Calculated properties

| Crystal | Symmetry | Theory | Maximum local moment m_max [μB] | μ_0M_s [T] | abs(P(E_F)) [%] | E(lowest non-FM order) − E(FM) [meV per magnetic atom] |
|---|---|---|---|---|---|---|
| Ta2Nb3Te10 | P-3m1 | r2SCAN+D4 | 0.41 | 0.02 | 17 | 1.9 |